First-principles data

At the PBEsol level, Al2AuKO4 (No. 187) (1 + 1 superlattice) shows an average volume per atom of 10.9 A^3/atom.
At the TM level, AlNi2ZrY (No. 44) (remark: doubtful: it includes the strain energy of another functional's geometry) shows an E_form of -0.46 eV per atom.
According to r2SCAN, Ca2Rh2SiGeN2 (P4mm) (1 + 1 superlattice) has a density of states N(E) averaged over approximately EF ± 0.4 eV of 0.192 states/eV per atom.
At the MACE-MPA-0+D3(BJ) (machine-learned potential) level, CdAgRbSe2 (No. 119) shows a modulus of rigidity (Hill average) of 12.68 GPa, a VRH Young's modulus of 32.77 GPa, an elastic stiffness constant C11 of 53.70 GPa, an elastic stiffness constant C12 of 14.88 GPa, an elastic stiffness constant C13 of 15.47 GPa and an elastic stiffness constant C33 of 39.29 GPa.
According to r2SCAN+D3(BJ), an atomically thin sheet of Ni3GeTe2 (two layers, parallel, Te over Te) has a density of states N(E) averaged over approximately EF ± 0.2 eV of 0.527 states/eV per atom and a bilayer E_bind per unit area of 0.381 J m⁻².
According to BLYP, Au10CrTi (No. 51) (2 + 2 superlattice) has a density of states N(E) averaged over approximately EF ± 0.4 eV of 0.602 states/eV per atom, a spin polarization P close to the Fermi level of 16.63 % and a largest local magnetic moment (spin contribution) of 3.942 μB.
According to HSE06, TiZrO4 (No. 11) (4 + 4 superlattice) has an average volume per atom of 12.9 A^3/atom.
According to HSEsol, Pd6TiHf (No. 123) (2 + 2 superlattice) has a calculated band-gap energy of 0.00 eV.